First-principles data

Calculations on rhombohedral intermetallic Ni4Au in R-3m, no. 166 (under an applied pressure of 8 GPa) with DFT (r2SCAN) yield a lowest Γ-point phonon frequency excluding acoustic modes (imaginary reported as negative) of 59.63 cm^-1.
Calculations on SnSiGe2 in Pm (+1% uniaxial strain along [010]) with hybrid DFT (HSE06) yield a volume per atom of 25.1 Å3/atom.
With DFT (PBEsol), we obtain for β-silicon nitride in P63/m, no. 176 (+1% biaxial strain parallel to (0001)) an energy difference ΔE with respect to the unstrained lattice of 3.558 meV atom⁻¹ and an avg. in-plane stress (+ = tension) of 5.388 GPa.
With AM05, we obtain for orthorhombic barium titanium lead oxide (Ba2TiPbO6) in Amm2, no. 38 a harmonic average of the effective mass of holes over crystal directions of 1.276 m_e.
Calculations on rhombohedral Hg2Mn3S2Te3 in R3m, no. 160 with hybrid DFT (HSE06) (remark: not the ground state) yield a max. atomic spin moment m_s of 4.634 μ_B.
With DFT (PBEsol), we obtain for L12 Ni3Sn a DOS near E_F (about ±0.4 eV) of 0.845 states/eV per atom, a G_VRH of 88.58 GPa, an E_Hill of 229.9 GPa, a C11 of 275.5 GPa, a C12 of 146.5 GPa and a C44 of 109.5 GPa.
Measurements on unstrained CuInSe2 (chalcopyrite, I-42d) find a thermal conductivity of 0.086 W/(cm K) and a thermal conductivity of 3.7 W/(m K) (300 K). With PET-MAD-S 1.6 (machine-learned potential), we obtain for chalcopyrite copper indium diselenide in I-42d, no. 122 (-0.8% [110] uniaxial strain) an average κ_L at room temperature of 6.072 W m-1 K-1, a lattice thermal conductivity perpendicular to the c axis at room temperature of 5.950 W m-1 K-1, a c-axis lattice thermal conductivity at room temperature of 6.317 W m-1 K-1 and an orientation-averaged phonon thermal conductivity at room temperature for isotopically pure material of 6.106 W m-1 K-1.
Calculations on Pt3TeS5 in Cm (+3% uniaxial strain along [010], other dimensions held) with r2SCAN+D3(BJ) yield a DOS near E_F (about ±0.2 eV) of 0.075 states/eV per atom, an energy difference ΔE with respect to the unstrained lattice of 10.50 meV atom⁻¹ and a uniaxial stress (tension positive) of 5.560 GPa.
With DFT (PBEsol), we obtain for orthorhombic ZrSc2Pt3Pd3In3 in Imm2, no. 44 (+1% biaxial strain parallel to (100)) (remark: without LO-TO splitting) a top zone-centre optical mode of 220 cm^-1.
With DFT (PBEsol), we obtain for orthorhombic intermetallic VWAgPt in Pmmm, no. 47 a lowest Γ-point phonon frequency excluding acoustic modes (imaginary reported as negative) of 85.39 cm^-1.
Calculations on trigonal beryllium mercury telluride (BeHg3Te4) in P3m1, no. 156 with MGGAC yield an average electron effective mass of 0.10 m_e.
With r2SCANh, we obtain for half-Heusler HfPdSn a theoretical band-gap energy of 0.82 eV.